| crystal | space group | case | observed | theory | remark | result |
|---|---|---|---|---|---|---|
| tetragonal FeS | - | no spin | FeS (mackinawite, P4/nmm): density = 4.3 g/cm³ (natural mineral, minor Ni, calculated from X-ray cell); FeS (phase not stated): cohesive energy = 4.1 eV per atom (heats of formation) | r²SCAN | - | density 4.39 g/cm3; cohesive energy per atom 4.12 eV atom⁻¹; density of states at the Fermi level 0.405 per eV per atom |
| HfCuSi2 (hafnium copper silicide) | P4/nmm | - | - | PBE | - | ΔHf -0.5 eV atom⁻¹ |
| BaCu6O8 (barium copper oxide) | Fm-3m | - | - | r²SCAN | - | ΔHf -0.8 eV atom⁻¹ |
| Tl2Hg5Te6 | C2/c | - | - | r²SCAN | - | magnetic moment 0.0 Bohr magnetons per atom |
| FeRuIr | Amm2 | transition: Néel | - | PBE force theorem | - | Weiss constant θ from force-theorem Jij -184 K; magnon bandwidth from the magnetic force theorem 207 meV; magnon velocity from the magnetic force theorem 48.8 km s⁻¹ |
| Pr5Fe2B6 | R-3m | - | - | PBE | 4f moments left out | magnetic moment 0.0 Bohr magnetons per atom |
| PS4Tl3 | I-43m | - | PS4Tl3 (Pnma): band gap = 2.2 eV (from P K emission and absorption edges, error 0.3 eV, X-ray emission and absorption) | HSE06 with spin-orbit coupling | - | calculated band gap 1.8 eV |
| Co2VO5 (cobalt vanadium oxide) | C2/c | - | - | r2SCAN+U | - | magnetic moment 0.0 Bohr magnetons per atom |
| Ti2SnB (titanium tin boride) | R-3m | - | - | BEEF-vdW | - | calculated band gap 0.0 eV |
| Ni3Sb2TeV3 | P3m1 | - | - | r²SCAN | - | cell volume per atom 17 Å³/atom |
| Mn2P (manganese phosphide) | P4/nmm | - | Mn2P (Fe2P type, P-62m): density = 6.32 g/cm³ | r²SCAN | - | density 6.12 g/cm3; formation energy with respect to competing phases -63 meV per atom; cohesive energy per atom 3.84 eV atom⁻¹; density of states at the Fermi level 0.45 per eV per atom |
| GdMg2N2 | P-3m1 | - | - | r²SCAN | - | largest local moment 7.18 μ_B; spontaneous magnetization 1.35 T; Fermi-level spin polarization magnitude 4 %; FM stabilisation energy against the most favourable competing order 10 meV per magnetic atom |